Simulation summary

| crystal | space group | case | method | remark | result | expt. |
|---|---|---|---|---|---|---|
| Mo2VTa | C2/m | - | GGA-PBEsol | - | resistivity at 300 K 6 μΩ cm | - |
| PtSnTiSe6 | P312 | at a pressure of 6 GPa | r²SCAN+rVV10 | without LO-TO splitting | highest zone-center phonon 254 cm-1 | - |
| CuTiGe | I4/mmm | - | PET-OMat-S (machine-learned potential) | - | shear modulus (Hill average) 67.36 GPa; Young's modulus (Hill average) 172.1 GPa; elastic constant C11 192.7 GPa; elastic constant C12 112.6 GPa; elastic constant C13 78.07 GPa; elastic constant C33 239.5 GPa | - |
| IrTiGeSi | Cmmm | - | r²SCAN | - | density of states within about 0.2 eV of the Fermi level 0.664 states/eV per atom | - |
| SnCd2SeS3 | Cm | - | GGA-PBEsol | - | static dielectric constant 10 | - |
| Ba2HfTaO6 | Fm-3m | - | GGA-PBEsol | without LO-TO splitting | highest zone-center phonon 777 cm-1 | - |
| chalcopyrite CuGaTe2 | I-42d | - | r²SCAN+D3(BJ) | doubtful | mean electronic relative permittivity 11.48; long-wavelength refractive index (mean over directions) 3.388 | electronic permittivity = 8 (298 K, from refractive index squared), refractive index = 2.83 (at 2480 nm) |
| InSb2O4Br | P4/mmm | - | GGA-PBEsol | - | electron effective mass 0.23 m_e | - |